When the orthorhombic As1 Pr3 Se2(1 0 5) surface (Immm) is calculated with DFT-r2SCAN, the work function is 2.54 eV.
We ran DFT-PBEsol on the hexagonal Be2 Co3 Lu1(11$\bar{2}$1) surface (P6/mmm) and found that its work function is 4.22 eV.
When the trigonal Au2 Mg3 Zn1(10$\bar{1}$3) surface (P$\bar{3}$m1) is calculated with DFT-r2SCAN, the work function is 3.95 eV.
We ran DFT-r2SCAN on the monoclinic Ca3 Pd1 Si3(2 0 $\bar{1}$) surface (C2/m) and found that its work function is 2.42 eV.
When the tetragonal Ga1 Nb5 Sb2(1 0 0) surface (I4/mcm) is calculated with DFT-r2SCAN, the work function is 4.18 eV.
When the orthorhombic Co1 Fe2 Sn3(0 4 1) surface (Cmmm) is calculated with DFT-r2SCAN, the work function is 4.30 eV.
We ran DFT-r2SCAN on the L21 Ni$_{2}$TaAl(3 3 1) surface (spin polarization neglected) and found that its work function is 4.59 eV.
We ran r2SCAN+rVV10 on the (10-10) surface of Zr5CuBi3 (P63/mcm) and found that its work function is 4.08 eV.
We ran DFT-r2SCAN on the rhombohedral Co3 Cu1 Sc2(02$\bar{2}$1) surface (R$\bar{3}$m) and found that its work function is 3.82 eV.
When the orthorhombic Hf2 Nb1 Sn1(1 3 0) surface (Cmcm) is calculated with DFT-r2SCAN, the work function is 3.95 eV.
We ran DFT-r2SCAN on the orthorhombic In4 Ni1 Sr1(0 1 0) surface (Cmcm) (spin polarization neglected) and found that its work function is 3.97 eV.
We ran DFT-r2SCAN on the cubic B6 Rb1(1 0 0) surface (Pm$\bar{3}$m) and found that its work function is 1.52 eV.
We ran DFT-r2SCAN on the (10-17) surface of Sc5N4 (R-3m) and found that its work function is 2.83 eV.
We ran DFT-r2SCAN on the orthorhombic Pt1 Te1 Y4(1 0 1) surface (Pnma) and found that its work function is 3.00 eV.
We ran r2SCAN+rVV10 on the hexagonal Te1 Zr1(11$\bar{2}$0) surface (P$\bar{6}$m2) and found that its work function is 3.70 eV.
When the orthorhombic B1 Mo1 W1(1 1 1) surface (Fmmm) is calculated with DFT-r2SCAN, the work function is 4.19 eV.